Simulation summary

According to DD-r²SCANH with spin-orbit coupling, matlockite (PbClF) (space group P4/nmm) has a bandgap difference (lowest direct − fundamental, DD-r2SCANH) of 0.08 eV.
At the r2SCAN level, Al₅Li₂H (space group R-3m) shows a ΔHf of -0.11 eV/atom.
According to r2SCAN, Pa₂CO₂ (space group P-3m1) has a ΔHf of -2.48 eV/atom.
At the PBEsol level, Zr₃Sc₂S₇ (space group C2/m) shows a ΔHf of -1.83 eV/atom.